DFT-PBE gives the (010) surface of KCdCl3 (Pnma) (6.1 Å film) an IP of 7.2 eV.
PBE+D3 predicts that Sb2S3 (R-3m) (remark: doubtful: the gap is so narrow that the bands may be inverted) has a directionally averaged hole effective mass (harmonic mean) of 0.257 mₑ.